DFT results

When zinc nickel scandium oxide (ZnNiScO$_{4}$) (space group C2/c) is calculated with r2SCAN+U, the mean Bader basin volume V$_{Bader}$ of Zn is 10.8 Å^3, the mean Bader basin volume V$_{Bader}$ of Ni is 7.8 Å^3, the mean Bader basin volume V$_{Bader}$ of Sc is 8.0 Å^3 and the mean Bader basin volume V$_{Bader}$ of O is 12.3 Å^3.